Calculations on RuLaSrBaO₆ (space group F-43m, no. 216) with OFR2 (remark: not the ground state; doubtful) yield a harmonic mean of the directional hole effective masses of 1.850 m0.
Calculations on Al4As3Sb (space group I212121) with vdW-DF3-opt2 yield a harmonic mean of the directional hole effective masses of 0.208 m0 and a total-energy difference E − E(ordered P-4m2) of -3.303 meV/atom.
Calculations on ordered Cd₀.₅Zn₀.₅Te (space group Pna2₁, no. 33) (uniaxial strain ∥ [001]: -3.6%) with DFT-PBEsol yield a harmonic mean of the directional hole effective masses of 0.177 m0, an energy relative to the unstrained structure of 9.042 meV/atom and a tension-positive uniaxial stress of -2.529 GPa.
Calculations on C₁₂H₃₀I₄N₂ (space group C2/m, no. 12) with r2SCAN+D3(BJ)-ATM (remark: doubtful) yield a harmonic mean of the directional hole effective masses of 3.821 m0.
With rVV10, we obtain for C₇H₅N₃O₆ (space group P-1, no. 2) (remark: doubtful: the cell isn't fully relaxed) a harmonic mean of the directional hole effective masses of 5.073 m0.
Calculations on C2I4O2Pt2 (space group C2/c) with rVV10 (remark: doubtful) yield a harmonic mean of the directional hole effective masses of 2.001 m0.
Calculations on PS₃F (space group Pc, no. 7) (+3.6% biaxial strain parallel to (100)) with DFT (LDA) yield a harmonic mean of the directional hole effective masses of 1.514 m0.
Calculations on BaNiO3 (space group P63mc) (+1% biaxial strain in the (10-10) plane) with DFT-r2SCAN yield a harmonic mean of the directional hole effective masses of 2.097 m0.
Calculations on CTe2 (space group Pa-3) with r2SCAN+D3(BJ) (remark: doubtful: two programs disagree under rev-vdW-DF2) yield a harmonic mean of the directional hole effective masses of 0.708 m0.
With DFT-PBEsol, we obtain for KLaF₄ (space group P4/mmm, no. 123) (remark: doubtful) a harmonic mean of the directional hole effective masses of 2.618 m0.
Calculations on SnBr₄ (space group C2/c, no. 15) (under an applied pressure of 8 GPa) with r2SCAN+D3(BJ) yield a harmonic mean of the directional hole effective masses of 0.658 m0.
With DFT-r2SCAN, we obtain for Al2GeSe (space group I-42d) (-1.6% biaxial strain in the (001) plane) a harmonic mean of the directional hole effective masses of 0.475 m0, an energy relative to the unstrained structure of 4.076 meV/atom and a mean in-plane stress σ∥ (positive = tensile) of -1.717 GPa.
Calculations on RbPbCl3 (space group R-3c) (on the lattice of RbPbBr3) with DFT (LDA) yield a harmonic mean of the directional hole effective masses of 0.329 m0.
With rev-vdW-DF2, we obtain for tetragonal FeBiO₃ (uniaxial strain ∥ [100]: +1.5%) (remark: doubtful) a harmonic mean of the directional hole effective masses of 1.106 m0.
Calculations on Ca₄Mg₂As₂BiSb (space group Cm, no. 8) (uniaxial strain ∥ [001]: +0.5%) with DFT-r2SCAN yield a harmonic mean of the directional hole effective masses of 0.465 m0.
With WC, we obtain for TiCaAs₂O₈ (space group C2/m, no. 12) (remark: doubtful) a harmonic mean of the directional hole effective masses of 3.022 m0.
With TASK, we obtain for CdI2-type HfS₂ (+2% [0001] uniaxial strain, lateral dimensions fixed) a harmonic mean of the directional hole effective masses of 0.418 m0.
Calculations on LuAuO2 (space group R-3m) with AK13 yield a harmonic mean of the directional hole effective masses of 0.648 m0.
Calculations on MnLi₂Cl₄ (space group I-42m, no. 121) with DFT-r2SCAN (remark: doubtful) yield a harmonic mean of the directional hole effective masses of 2.175 m0.
Calculations on Al4SiC4 (space group P63mc) (at 3 GPa) with PBEsol+D3(BJ) yield a harmonic mean of the directional hole effective masses of 1.085 m0.
With DFT-r2SCAN, we obtain for Ga5AlB2N8 (space group P3m1) (at 6 GPa) a harmonic mean of the directional hole effective masses of 0.675 m0.
Calculations on C₁₂H₁₄Cl₄N₄O₂Pt (space group P-1, no. 2) with DFT (LDA) (remark: doubtful) yield a harmonic mean of the directional hole effective masses of 7.672 m0.
Calculations on Pb2LaTaO6 (space group R-3) with DFT-r2SCAN (remark: doubtful) yield a harmonic mean of the directional hole effective masses of 0.897 m0.
With WC, we obtain for Sr₂GeO₂S₂ (space group C2/m, no. 12) (remark: doubtful) a harmonic mean of the directional hole effective masses of 1.145 m0.
With WC, we obtain for Ba2PbWO6 (space group C2/m) (remark: doubtful) a harmonic mean of the directional hole effective masses of 0.432 m0.
Calculations on HfTeHI (space group R3m, no. 160) with SOGGA11 yield a harmonic mean of the directional hole effective masses of 0.625 m0.
With N12, we obtain for GaCa₂AgTe₄ (space group I-42m, no. 121) (remark: doubtful) a harmonic mean of the directional hole effective masses of 2.465 m0.
Experimentally, unstrained ZnS (phase not stated) has a hole mass of 0.58 m_e. Calculations on 10H-ZnS ([11-20]–[1-100] shear strain: +0.75%) with DFT-PBEsol yield a harmonic mean of the directional hole effective masses of 0.390 m0, an energy relative to the unstrained structure of 0.107 meV/atom and a shearing stress of 0.264 GPa.
With GFN1-xTB (tight binding), we obtain for ordered ZrS₁.₅Se₀.₅ (space group C2/m, no. 12) a harmonic mean of the directional hole effective masses of 0.637 m0.
With DFT-PBEsol, we obtain for YbKBr₃ (space group Pm-3m, no. 221) (+1.5% (111) biaxial strain, out-of-plane dimension fixed) (remark: doubtful) a harmonic mean of the directional hole effective masses of 1.335 m0.
Calculations on cubic TaNaO₃ (space group Pm-3m, no. 221) with TASK (remark: doubtful) yield a harmonic mean of the directional hole effective masses of 1.571 m0.
With r2SCAN+rVV10, we obtain for FeAgBr₂I₂ (space group C2, no. 5) (remark: doubtful) a harmonic mean of the directional hole effective masses of 1.575 m0.